PBE+rVV10L run on YSc4N5 (space group Immm), Zr_Sc center (site 2 of 2), on 1 of 12 sublattice sites finished: calculated gap between filled and empty levels = 0.000 eV
DFT-PBEsol run on rock salt tin(II) telluride, neutral Vac_Sn center, calculated in a cell of 32 atoms finished: calculated gap between filled and empty levels = 0.000 eV
r2SCAN+rVV10 run on ordered MoS0.5Te1.5 (space group P3m1), As_Te center (site 3 of 3), on 1 of 12 sublattice sites finished: calculated gap between filled and empty levels = 0.000 eV
DFT-PBE run on In3GaAs2Sb2 (space group R3m), neutral In vacancy (next to 3 As and 1 Sb), 32-atom cell finished: calculated gap between filled and empty levels = 0.000 eV
DFT-PBEsol run on ordered Sn0.25Si0.25Ge0.5 (space group P-4m2), Ga_Sn center, on 1 of 8 sublattice sites finished: calculated gap between filled and empty levels = 0.000 eV
DFT-PBE run on Hg5Se2Te3 (space group Cm), Ag substituting for Hg (site 5 of 5), 1 in 15 finished: calculated gap between filled and empty levels = 0.000 eV
DFT-HSE06 run on SnAsSe3, In_Sn center in a sheet, on 1 of 6 sublattice sites (remark: doubtful: the step to a band edge, which was taken from another method's bands, may not hold here) finished: calculated gap between filled and empty levels = 0.000 eV
r2SCAN+D3(BJ) run on GaAl5Sb6 (space group Pm), neutral Sb vacancy (site 5 of 6), 24-atom cell finished: calculated gap between filled and empty levels = 0.000 eV
DFT-r2SCAN run on Ga3PAsSb (space group P3m1), neutral Vac_Ga center (next to 3 As and 1 Sb), calculated in a cell of 24 atoms finished: calculated gap between filled and empty levels = 0.000 eV
DFT (LDA) run on HfSSe (space group P3m1) finished: calculated gap between filled and empty levels = 0.086 eV
DFT-PBE run on SnGe3Si8 (space group P3m1) finished: calculated gap between filled and empty levels = 0.000 eV
DFT-PBEsol run on Al2CTe (space group R3m) finished: calculated gap between filled and empty levels = 0.000 eV
DFT-PBEsol run on TaBGe2 (space group P3m1) finished: calculated gap between filled and empty levels = 0.000 eV
DFT-PBE run on GeSi3 (space group P3m1), neutral Ge vacancy, under -1.5% of biaxial strain in the (0001) plane, 36-atom cell finished: calculated gap between filled and empty levels = 0.000 eV
DFT-PBE run on SC16 gallium arsenide, Te_As center, dopant: Te, 12.5% finished: calculated gap between filled and empty levels = 0.000 eV
vdW-DF-cx run on NaCl-type tin monoselenide finished: calculated gap between filled and empty levels = 0.091 eV
r2SCAN+rVV10 run on GeSb2Te4 (GST124) (space group R3m), neutral Ge_i center, calculated in a cell of 28 atoms finished: calculated gap between filled and empty levels = 0.000 eV
PBEsol+D3(BJ) run on Sb4Se3Te3 (space group P-1), neutral Sb vacancy (next to 2 Se and 4 Te), 30-atom cell finished: calculated gap between filled and empty levels = 0.000 eV
SCAN run on In2AlP3 (space group P3m1), neutral P_Al center, calculated in a cell of 24 atoms finished: calculated gap between filled and empty levels = 0.071 eV
HSEsol run on InGa3Al2N6 (space group P3m1), C_N center (next to 1 Ga and 3 In), dopant: C, 16.7% finished: calculated gap between filled and empty levels = 0.000 eV
DFT-PBEsol run on TlBiSe2 (thallium bismuth selenide) (space group R-3m) (remark: doubtful: the k-points may have missed a band edge, or a crossing of bands) finished: calculated gap between filled and empty levels = 0.031 eV
DFT-PBEsol run on HgZnO2 (space group R3m), N substituting for O (4-fold site), 12.5% N finished: calculated gap between filled and empty levels = 0.000 eV
DFT-r2SCAN run on RbSn2AsBr2 (space group P-6m2), neutral Sn_i center, calculated in a cell of 24 atoms finished: calculated gap between filled and empty levels = 0.000 eV
AM05 run on BAl3P2As2 (space group P3m1), neutral Vac_As center (next to 1 Al and 3 B), calculated in a cell of 32 atoms finished: calculated gap between filled and empty levels = 0.144 eV
HSEsol run on GeSb2S2Te2 (space group R3m), Sn_Ge center, on 1 of 4 sublattice sites finished: calculated gap between filled and empty levels = 0.127 eV
DFT (LDA) run on Ga2NAs (space group P-4m2), neutral Ga_As center, calculated in a cell of 32 atoms finished: calculated gap between filled and empty levels = 0.000 eV
DFT (LDA) run on WMo2S6 (space group Cm), Fe_Mo center (site 2 of 2), on 1 of 6 sublattice sites (remark: doubtful: the moment doesn't fit the electron count, so bands are partly filled on this k-mesh) finished: calculated gap between filled and empty levels = 0.000 eV
DFT-PBEsol run on SnSi2 (space group Cm), C substituting for Sn (site 1 of 4), 12.5% C finished: calculated gap between filled and empty levels = 0.000 eV
HSE03 run on WMoS2Se2 (space group P3m1), neutral Vac_Mo center, calculated in a cell of 24 atoms finished: calculated gap between filled and empty levels = 0.027 eV, net spin moment of the cell = 0.000 μB, largest spin moment on one atom = 0.314 μB
r2SCAN+rVV10 run on SnSb2Te4 (space group R-3m), Bi_Te center (6-fold site), on 1 of 16 sublattice sites finished: calculated gap between filled and empty levels = 0.000 eV
DFT (LDA) run on KAlSb4 (space group Pnma), Te_Sb center (site 3 of 4), dopant: Te, 6.25% finished: calculated gap between filled and empty levels = 0.000 eV
DFT-HSE06 run on GaTe, neutral Te-on-Ga antisite (site 2 of 3) in a sheet, 36-atom cell finished: calculated gap between filled and empty levels = 0.843 eV, net spin moment of the cell = 1 μB, largest spin moment on one atom = 0.204 μB